| Crystal | Space group | Theory | Calculated smallest direct gap [eV] |
|---|---|---|---|
| monoclinic Cs2Te5 | C2/m | TPSSh | 1.311 |
| tetragonal Cs2KRbS2 | P-4m2 | r2SCAN+rVV10 | 2.239 |